{"compound": "Ba2NiF6", "space_group": "P-3m1, No. 164", "method": "hybrid DFT (HSE06)", "calculated smallest direct band-gap energy Eg,dir [eV]": 6.60}